DFT results

orthorhombic Tl3US4 in Cmmm by HSE06 => calculated electronic band gap 0.95 eV
monoclinic KSr(NH2)3 in P21/c by HSE06 => calculated electronic band gap 3.55 eV